PET-OMat-S (machine-learned potential) gives Sc4GaAs5 (space group Imm2) a bulk modulus B of 55 GPa.
PBEsol gives MgSeO4 (space group I-4, no. 82) a bulk modulus B of 12 GPa.